DFT results

amorphous Ga-Zn oxide (Ga:Zn = 2:1), Ga atom (neighbours O at 1.86, 1.89 and 1.91 Å; nearest metal Zn at 2.80 Å; 2.72 Å from the defect) with the most spin in its sphere at an O vacancy holding one H (charge 0; as H on metal; the missing O was bonded to 2 Ga and 1 Zn; nearest metals Zn at 1.9 Å, Ga at 2.0 Å, Ga at 2.5 Å, Ga at 2.7 Å and Ga at 3.2 Å) by DFT (r2SCAN) (remark: not checked against measurements; a learned potential made the glass; this method's Ga and In couplings were 30 to 70% too small in two measured radicals; the isotropic part lacks core polarization; this form is never the stable one in HSE06) → a_iso for ⁶⁹Ga 3253 MHz, principal ⁶⁹Ga hyperfine coupling constant of smallest magnitude 3181 MHz, gallium-69 principal hyperfine parameter A of intermediate magnitude 3182 MHz, largest-magnitude principal value of the ⁶⁹Ga hyperfine tensor 3396 MHz
amorphous InGaZnO_x (In/Ga/Zn molar ratio 3/2/1), Ga atom (neighbours O at 1.79, 1.83 and 1.87 Å; nearest metal Ga at 2.73 Å; 1.84 Å from the defect) with the most spin in its sphere at an O vacancy (charge +1; the missing O was bonded to 2 In and 2 Ga; nearest metals Ga at 1.8 Å, Ga at 1.9 Å, In at 2.2 Å, In at 2.4 Å and Ga at 3.5 Å) by DFT (r2SCAN) (remark: not checked against measurements; a learned potential made the glass; this method's Ga and In couplings were 30 to 70% too small in two measured radicals; the isotropic part lacks core polarization; this form is never the stable one in HSE06) → a_iso for ⁶⁹Ga 743 MHz, principal ⁶⁹Ga hyperfine coupling constant of smallest magnitude 683 MHz, gallium-69 principal hyperfine parameter A of intermediate magnitude 692 MHz, largest-magnitude principal value of the ⁶⁹Ga hyperfine tensor 854 MHz
low-density a-InGaZnO4 model with ρ = 5.24 g·cm⁻³, Ga atom (neighbours O at 1.92, 1.94 and 1.96 Å; nearest metal Zn at 3.09 Å; 1.81 Å from the defect) with the most spin in its sphere at an O vacancy holding one H (charge 0; as H on metal; the missing O was bonded to 2 Ga and 1 Zn; nearest metals Ga at 1.8 Å, Ga at 2.0 Å, Zn at 2.3 Å, In at 3.4 Å and In at 3.9 Å) by LAK on r²SCAN geometries (remark: not checked against measurements; a learned potential made the glass; it may ionize in a larger cell; the isotropic part lacks core polarization; this form is never the stable one in HSE06) → a_iso for ⁶⁹Ga 4316 MHz, principal ⁶⁹Ga hyperfine coupling constant of smallest magnitude 4243 MHz, gallium-69 principal hyperfine parameter A of intermediate magnitude 4246 MHz, largest-magnitude principal value of the ⁶⁹Ga hyperfine tensor 4458 MHz
amorphous gallium zinc oxide with an atomic Ga:Zn ratio of 1:5, Ga atom (neighbours O at 1.84, 1.86, 1.86 and 1.87 Å; nearest metal Zn at 3.00 Å; 4.69 Å from the defect) at an O vacancy (charge +1; the missing O was bonded to 1 Ga and 2 Zn; nearest metals Zn at 1.5 Å, Zn at 1.8 Å, Ga at 2.9 Å, Zn at 3.0 Å and Zn at 3.5 Å) by HSE06 on r²SCAN geometries (remark: not checked against measurements; a learned potential made the glass; it may ionize in a larger cell; this method's Ga and In couplings were 30 to 70% too small in two measured radicals; the isotropic part lacks core polarization; this form is never the stable one in HSE06) → a_iso for ⁶⁹Ga 169 MHz, principal ⁶⁹Ga hyperfine coupling constant of smallest magnitude 162 MHz, gallium-69 principal hyperfine parameter A of intermediate magnitude 163 MHz, largest-magnitude principal value of the ⁶⁹Ga hyperfine tensor 182 MHz